Calculated properties

Compound & Case & Theory & Remark & Result \\
\hline
gaseous YCl3(C2H4) & name: trichloro(ethylene)yttrium & ωB97M-V//ωB97X-D3(BJ) & - & anion relaxation energy (E$_{relaxed}$ − E$_{neutral}$ geometry) -0.89 eV \\
interstitial O$_{2}$ in amorphous In-Zn-O (In:Zn = 1:3) & referenced to O$_{2}$ gas with the Fermi level at the bottom of the conduction band, in the configuration beside a void that for defect charge 0 is triplet O$_{2}$, one oxygen atom bonded to no metal and the other to zinc at 2.47 Å & HSE06 (relaxed in HSE06) & a learned potential made the glass; not checked against measurements, and a related check on crystals missed; without dispersion; one site in one model; includes a lasting rearrangement of the glass & energy of formation for charge state -2 0.50 eV \\
amorphous Si3N4 with 4.3 NH2 and 4.3 NH per nm² & reaction NH2* + EtSH → SEt* + NH3 (EtSH = ethanethiol), 1.16 nm² cell & optB88-vdW//r2SCAN+rVV10 & not checked against measurements; its edge-sharing tetrahedra may be unusually reactive; one patch of a glass that a learned potential made; the slab has a lower form & E(adsorbed products) − E(separated reactants) -0.78 eV; ΔE$_{rxn}$ (separated reactants → separated products) -0.24 eV; energy required to desorb the gaseous product 0.54 eV \\
bare WC(0001), ending in W & MoCl5 adsorbed, surface cell area 0.88 nm² & transition-state theory on optB88-vdW//r2SCAN+rVV10 & not checked against measurements; a lower, reacted state exists; the adsorbed molecule has a nearly broken bond & Arrhenius desorption activation energy of the intact molecule at 250 °C 5.73 eV; decadic logarithm of the molecular desorption rate constant in s⁻¹ at 150 °C -49.5; decadic logarithm of the molecular desorption rate constant in s⁻¹ at 250 °C -36.4; decadic logarithm of the molecular desorption rate constant in s⁻¹ at 350 °C -27.6; decadic logarithm of the molecular desorption rate constant in s⁻¹ at 450 °C -21.2 \\
a free-standing (011) film of 8 cation layers cut from polar orthorhombic (Pca21) HfO2 & polar axis c, at +3% biaxial strain, with 1 × (OH⁻ added on the positive face and H⁺ added on the negative face) per 39 Å² cell & r2SCAN+rVV10 & not checked against measurements & mean nearest-neighbor cation–anion distance in cation layer 7 from the polarization's positive face 2.152 angstrom; mean nearest-neighbor cation–anion distance in cation layer 8 from the polarization's positive face 2.090 angstrom \\
wurtzite Al$_{0.75}$Sc$_{0.25}$N with substitutional Mg on 6.25% of cations, charge-compensated by N vacancies on 2.08% of the N sublattice & cell relaxed to zero stress, single Al$_{33}$Sc$_{12}$Mg$_{3}$N$_{47}$ SQS, all units switched together via the layered hexagonal phase & DFT-LDA & not checked against measurements & transition-state energy for polarization switching, relative to the initial polar state 57.3 meV per formula unit; end-point energy difference of the switching path (final minus initial) at fixed dopant arrangement 8.1 meV per formula unit \\
CH$_{3}$F-adsorbed α-cristobalite SiO$_{2}$ (101) surface, 4.9 single silanol groups/nm² & coverage 0.61 × 10¹⁴ cm⁻², molecular state & r2SCAN+rVV10 & this method missed its lab check & ΔE$_{ads}$ (negative means binding) -0.43 eV \\
reaction (MeCp)* → cyclo[C(CH2)CHCHCHCH]* + H* on Sc/Si-terminated ScSi(010) (axes c < a < b) & - & rev-vdW-DF2 & not checked against measurements & reaction energy with each species adsorbed separately 0.07 eV \\
2×1-reconstructed Si(100) slab with both atoms of every dimer singly Cl-terminated & surface Si atom (bonded to Cl and 2 Si, and to C of the adsorbate; 1.9 Å below the adsorbate-free surface's top heavy atom; one of 2 alike) beside reacted CF2 (inserted into a surface Si-Si bond), surface concentration Γ = 0.85 nm⁻² & r2SCAN on r2SCAN+rVV10 geometries & other products may be lower & ground-state Bader charge of Si 1.26 e; net Bader charge of the core-ionized silicon atom, core-hole charge included 0.18 e \\
H$_{2}$SO$_{4}$ attack on a Hf(OH)$_{3}$-OHf(OH)$_{3}$ cluster representing HfO$_{2}$ with Hf–O bond rupture in aqueous medium & reactants plus 3 explicit H2O, preformed etchant complex conc. 1 M, incoming group attaches to the metal first & ωB97M-V/SMD//B3LYP-D4 & this method missed its lab check; includes the metal's uptake of water; the metal may hold too few waters; forms with a further bridge, which can be much lower, were left out & E$_{elec}$(RC) rel. to isolated reactants -224.5 kJ/mol; ΔE$_{elec}$ of TS1 (Hf-O formation) vs. separated reactants -205.1 kJ/mol; ΔE$_{el}$(INT1, bond intact, new non-aqua ligand on the metal) vs. separated reactants -270.2 kJ/mol; electronic energy of the second transition state (hydrogen transfer) with respect to the isolated reactants -219.7 kJ/mol; ΔE$_{elec}$ (separated reactants → Int2, bond intact, new metal-bound group other than H2O) -225.5 kJ/mol; TS3 electronic energy (Hf-O bond breaks, vs. free reactants) -211.8 kJ/mol \\
Langmuir–Hinshelwood step cyclo[C(CHCH$_{3}$)CHCHCHCHCH](a) + O(a) → cyclo[C(CHCH$_{2}$)CHCHCHCHCH](a) + OH(a) over Ru(0001) & - & harmonic transition-state theory on RPBE//rev-vdW-DF2 & - & log10(k$_{f}$/s⁻¹) at 200 °C, per site at unit coverages -4.7; log10(k$_{f}$/s⁻¹) at 300 °C, per site at unit coverages -1.7; log10(k$_{f}$/s⁻¹) at 400 °C, per site at unit coverages 0.4; log10 of the reverse rate constant in s⁻¹ at 300 °C, per site at unit coverages 2.7 \\
free-standing (10-11) film of 8 cation layers cut from hexagonal (P-3m1) La2O3 & Miller indices referred to a 3.9 × 3.9 × 6.1 Å cell, clean surface & r2SCAN+rVV10 & not checked against measurements; the k-mesh can miss a band edge & mean ionization potential (IP) of the top and bottom surfaces 2.38 eV; electron affinity χ (two-surface average) 0.83 eV; calculated E$_{g}$ (counting any surface states) 1.54 eV \\